First-principles data

monoclinic CaScCuSe3 (010) (P2_1/m), 7.7 Å slab by optB88-vdW (remark: doubtful: it includes the strain energy of another functional's geometry) => E_surf 0.89 J/m^2